Simulation summary

monoclinic Ba6P2I3Br (C2/m) by r²SCAN+rVV10 => formation energy -1.7 eV per atom
tetragonal Ti8Ni3Ag (P4/mmm) by r²SCAN => mean Bader basin volume (Ti) 13.1 Å³, mean Bader basin volume (Ni) 17.7 Å³, mean Bader basin volume (Ag) 22.1 Å³
monoclinic Sr2NiF8 (C2/m) by r²SCAN+U => electrons per atom (filled shells, Ni 3d) 7.7, band centre from the valence band top (filled shells, Ni 3d) -4.38 eV, electrons per atom (filled shells, F 2p) 5.6, band centre from the valence band top (filled shells, F 2p) -1.84 eV
orthorhombic KBeP3O9 (P2_12_12_1) by r²SCAN => electron density of states mass 0.56 m_e, effective density of conduction states at 300 K 1.1e+19 per cm³, distance to the next conduction band 0.90 eV, hole mass 16 m_e, hole density of states mass 12 m_e, effective density of valence states at 300 K 1.1e+21 per cm³
orthorhombic Sc2Au (Pnma) by r²SCAN => volume 21 Å³ per atom
BaAg2SnTe3S (P1) by r²SCAN+rVV10 => electron density of states mass 0.36 m_e, effective density of conduction states at 300 K 5.5e+18 per cm³, distance to the next conduction band 1.71 eV, hole mass 0.48 m_e, hole density of states mass 0.54 m_e, effective density of valence states at 300 K 1e+19 per cm³
triclinic C9H12O8Zn (P-1) by r²SCAN+rVV10 => formation energy -0.7 eV per atom
CeNpN3 (Pnma) by r²SCAN => states at the Fermi level 0.46 per eV per atom
tetragonal Ca2Rh4SbAs3 (P-4m2) by r²SCAN => interband ε2 (0.5 eV) 64, interband ε2 (0.75 eV) 48, interband ε2 (1 eV) 29, interband ε2 (1.25 eV) 26, interband ε2 (1.5 eV) 26, interband ε2 (2 eV) 11
tetragonal TiCoPt2 (P4/mmm) by r²SCAN => bulk modulus 228 GPa
triclinic AuSbCl6 (P-1) by r²SCAN+rVV10 => nearest neighbours (Au–Cl) 2.31 Å, nearest neighbours (Sb–Cl) 2.37 Å
Ca2Mg(NO3)6·12H2O (R-3) by r²SCAN+rVV10 => electron density of states mass 18 m_e, effective density of conduction states at 300 K 1.9e+21 per cm³, distance to the next conduction band 0.00 eV, hole density of states mass 36 m_e, effective density of valence states at 300 K 5.5e+21 per cm³, distance to the next valence band 0.00 eV
monoclinic SmHoCl3 (C2/m) by r²SCAN+rVV10 (remark: 4f levels left out) => energy above hull 1 meV/atom, density 5.39 g/cm³
triclinic C18H14BrN3O2 (P-1) by r²SCAN + spin-orbit coupling => valence spin splitting 0.00 meV, valence spin splitting coefficient α 0.00 eV Å, conduction spin splitting 0.00 meV, conduction spin splitting coefficient α 0.00 eV Å
FeSc4Cl5 (P42/nnm) by r²SCAN => magnetic moment 0.0 μB per atom
orthorhombic TiVB3 (Cmcm) by r²SCAN => mean interband ε2 from 800 to 2500 nm 42